Computed values

| Compound | Symmetry | Method | Remark | Direction-averaged hole mass mh (harmonic mean) [m0] |
|---|---|---|---|---|
| CdHgMgO3 | No. 9 | PBEsol+D3(BJ) | doubtful | 0.344 |
| Rb2OsO4 | No. 121 | GGA-PBEsol | doubtful | 9.181 |